First-principles data

TaInF3 (Pm-3m) by DFT (r2SCAN) (remark: doubtful: a missing or small moment may come from starting with too little spin, or none) -> density of states within about 0.4 eV of the Fermi energy 1.076 states/eV per atom
As2S2Se (R3m) by rev-vdW-DF2 (remark: doubtful) -> CBM effective mass 0.19 m₀